Computed values

Crystal; Symmetry; Functional; Remark; Result; measured
trigonal CF2HoTb; P3m1; r2SCAN shifted to the HSE06 gap; -; "n(0) 2.50; optical dielectric constant 6.23; refractive index at 589 nm 3.21; zero-frequency electronic birefringence Δn(0) 0.257; birefringence Δn at 589 nm 0.952; photon energy at which the direct absorption coefficient reaches 1 μm⁻¹ 2.06 eV"; -
orthorhombic Ga2GeS4; Cccm; r2SCAN shifted to the HSE06 gap; -; "n(0) 2.85; optical dielectric constant 8.10; refractive index at 589 nm 3.14; zero-frequency electronic birefringence Δn(0) 0.056; birefringence Δn at 589 nm 0.149; Abbe number Vd 7.3"; -
triclinic Hg2O2Rb; P-1; r2SCAN shifted to the HSE06 gap; -; "n(0) 2.15; optical dielectric constant 4.63; refractive index at 589 nm 2.31; zero-frequency electronic birefringence Δn(0) 0.256; birefringence Δn at 589 nm 0.358; Abbe number Vd 7.5"; -
orthorhombic O4Sr3Zn; Cmmm; r2SCAN shifted to the HSE06 gap; -; "n(0) 1.92; optical dielectric constant 3.70; refractive index at 589 nm 1.97; zero-frequency electronic birefringence Δn(0) 0.035; birefringence Δn at 589 nm 0.038; Abbe number Vd 26"; -
MgCoIO6; P312; r2SCAN shifted to the HSE06 gap; -; "n(0) 2.01; optical dielectric constant 4.03; refractive index at 589 nm 2.05; zero-frequency electronic birefringence Δn(0) 0.189; birefringence Δn at 589 nm 0.211; Abbe number Vd 31"; -
monoclinic Ca3P6Sm2U; C2/m; r2SCAN shifted to the HSE06 gap; -; "n(0) 3.41; optical dielectric constant 11.6; refractive index at 589 nm 3.99; zero-frequency electronic birefringence Δn(0) 0.224; birefringence Δn at 589 nm 0.863; photon energy at which the direct absorption coefficient reaches 1 μm⁻¹ 1.35 eV"; -
monoclinic BaGaLaS4; P2_1/m; r2SCAN+rVV10 shifted to the HSE06 gap; -; "n(0) 2.33; optical dielectric constant 5.45; refractive index at 589 nm 2.44; zero-frequency electronic birefringence Δn(0) 0.065; birefringence Δn at 589 nm 0.061; photon energy at which the direct absorption coefficient reaches 1 μm⁻¹ 3.54 eV"; -
VAsO4; P21/c; r2SCAN shifted to the HSE06 gap; -; "n(0) 1.96; optical dielectric constant 3.83; refractive index at 589 nm 2.02; zero-frequency electronic birefringence Δn(0) 0.113; birefringence Δn at 589 nm 0.139; Abbe number Vd 15"; -
tetragonal Cu2HgO8Ra2Tl2; I4mm; r2SCAN shifted to the HSE06 gap; -; "n(0) 2.43; optical dielectric constant 5.88; refractive index at 589 nm 2.55; zero-frequency electronic birefringence Δn(0) 0.138; birefringence Δn at 589 nm 0.503; photon energy at which the direct absorption coefficient reaches 1 μm⁻¹ 1.74 eV"; -
triclinic Li4Mn3O16P4Sb; P1; r2SCAN+U shifted to the HSE06 gap; -; "n(0) 1.75; optical dielectric constant 3.06; refractive index at 589 nm 1.78; zero-frequency electronic birefringence Δn(0) 0.038; birefringence Δn at 589 nm 0.051; photon energy at which the direct absorption coefficient reaches 1 μm⁻¹ 3.42 eV"; -
Pb5(PO4)3F; P63/m; r2SCAN shifted to the HSE06 gap; -; "n(0) 1.95; optical dielectric constant 3.79; refractive index at 589 nm 1.99; zero-frequency electronic birefringence Δn(0) 0.006; birefringence Δn at 589 nm 0.008; Abbe number Vd 34"; -
monoclinic AsBr6NaRb2; P2_1/c; r2SCAN+rVV10 shifted to the HSE06 gap; -; "n(0) 2.03; optical dielectric constant 4.10; refractive index at 589 nm 2.14; zero-frequency electronic birefringence Δn(0) 0.005; birefringence Δn at 589 nm 0.005; Abbe number Vd 12"; -
pyrochlore O7Sm2Tc2; -; r2SCAN shifted to the HSE06 gap; 4f levels left out; "n(0) 2.29; optical dielectric constant 5.26; refractive index at 589 nm 2.40; Abbe number Vd 14; photon energy at which the direct absorption coefficient reaches 1 μm⁻¹ 3.06 eV; calculated blueshift of the absorption onset from the bandgap 0.22 eV"; -
monoclinic CaO8P2Sn; C2/c; r2SCAN shifted to the HSE06 gap; -; "n(0) 1.66; optical dielectric constant 2.76; refractive index at 589 nm 1.68; zero-frequency electronic birefringence Δn(0) 0.041; birefringence Δn at 589 nm 0.043; Abbe number Vd 66"; -
cubic AmBa2NpO6; Fm-3m; r2SCAN shifted to the HSE06 gap; -; "n(0) 2.25; optical dielectric constant 5.04; refractive index at 589 nm 2.49; photon energy at which the direct absorption coefficient reaches 1 μm⁻¹ 2.45 eV; calculated blueshift of the absorption onset from the bandgap 0.12 eV; photon energy at which the direct absorption coefficient reaches 10 μm⁻¹ 2.69 eV"; -
triclinic LiMn3O10Ti2; P1; r2SCAN+U shifted to the HSE06 gap; -; "n(0) 2.25; optical dielectric constant 5.08; refractive index at 589 nm 2.37; zero-frequency electronic birefringence Δn(0) 0.189; birefringence Δn at 589 nm 0.241; Abbe number Vd 13"; -
tetragonal O4SbY; I4_1/a; r2SCAN shifted to the HSE06 gap; -; "n(0) 1.95; optical dielectric constant 3.82; refractive index at 589 nm 1.99; zero-frequency electronic birefringence Δn(0) 0.040; birefringence Δn at 589 nm 0.042; Abbe number Vd 36"; -
monoclinic Cl8LaNaPb2; P2/m; r2SCAN shifted to the HSE06 gap + spin-orbit coupling; -; "n(0) 1.89; optical dielectric constant 3.55; refractive index at 589 nm 1.94; zero-frequency electronic birefringence Δn(0) 0.049; birefringence Δn at 589 nm 0.053; Abbe number Vd 21"; -
VF3; P21/c; r2SCAN+U shifted to the HSE06 gap; -; "n(0) 1.61; optical dielectric constant 2.58; refractive index at 589 nm 1.64; zero-frequency electronic birefringence Δn(0) 0.061; birefringence Δn at 589 nm 0.069; Abbe number Vd 17"; VF3 (R-3c): refractive index = 1.536 (at 589 nm, middle principal value)
orthorhombic BrCdCl3Sn; Cmcm; r2SCAN+rVV10 shifted to the HSE06 gap; -; "n(0) 2.08; optical dielectric constant 4.34; refractive index at 589 nm 2.18; zero-frequency electronic birefringence Δn(0) 0.100; birefringence Δn at 589 nm 0.171; Abbe number Vd 13"; -
trigonal Mo2O8PmRb; P-3m1; r2SCAN shifted to the HSE06 gap; -; "n(0) 1.77; optical dielectric constant 3.14; refractive index at 589 nm 1.81; zero-frequency electronic birefringence Δn(0) 0.044; birefringence Δn at 589 nm 0.046; Abbe number Vd 30"; -
monoclinic CdClO2Sb; P2_1/m; r2SCAN shifted to the HSE06 gap; -; "n(0) 2.05; optical dielectric constant 4.21; refractive index at 589 nm 2.11; zero-frequency electronic birefringence Δn(0) 0.089; birefringence Δn at 589 nm 0.099; Abbe number Vd 23"; -
GdCl4; C2/m; r2SCAN+rVV10 shifted to the HSE06 gap; -; "n(0) 1.72; optical dielectric constant 2.96; refractive index at 589 nm 1.75; zero-frequency electronic birefringence Δn(0) 0.153; birefringence Δn at 589 nm 0.167; Abbe number Vd 39"; -
AgNb2F12; P-1; r2SCAN+rVV10 shifted to the HSE06 gap; -; "n(0) 1.62; optical dielectric constant 2.63; refractive index at 589 nm 1.64; zero-frequency electronic birefringence Δn(0) 0.082; birefringence Δn at 589 nm 0.094; Abbe number Vd 38"; -